Calculations on the band of the bend of OH bonded to Si (mixed with the antisymmetric Si-O stretch of O bonded to two Si; the higher in wavenumber of 2 such; one mode per cell) at the reacting site before the step O-H* + O-SiH3* → (O)2SiH2* + H2 (earlier: SiH3(NiPr2) binds at O-H and loses NiPr2 as HNiPr2) on a-SiO2 with 4.1 surface OH sites per nm² (1.5 nm² cell) with DFT-PBEsol (remark: not checked against measurements; one small patch, and a learned potential made the glass; rough, from few k-points) yield an IR intensity per cell summed over both in-plane directions of 170 km/mol.
Calculations on a C atom (in C8H25N4Sn; bonded to 3 H and N; C-N 1.47 Å; one of 2 alike) of reacted Sn(NMe2)4 (turned into C8H25N4Sn (with H from the slab, on Hf and O)) on hydroxylated monoclinic HfO2(-111), with 2.3 terminal OH, 2.3 bridging OH and 2.3 H2O per nm² (coverage 0.76 per nm²) with PBEsol ΔSCF on r2SCAN+rVV10 geometries (remark: not checked against measurements; other products may be lower) yield a C 1s BE shift vs. C bonded to 3 H and N in Sn(NMe2)4(g) of -0.22 eV.